Computed values

ordered Sn0.2Ge0.2Si0.6 in R3m, biaxially strained by -1% in the (0001) plane by MACE-MPA-0 (machine-learned potential) => volume 23 Å^3/atom